Calculations on LaCu4Ag (F-43m) with r2SCAN meta-GGA yield an atomic volume of 16 Å^3/atom.
With r2SCAN meta-GGA, we obtain for Zn₄La₈CsGe₃AsO₉ (No. 11) a volumetric mass density of 6.21 g cm⁻³, a decomposition energy (negative if stable) of 22 meV/atom and an atomisation energy per atom of 5.39 eV atom⁻¹.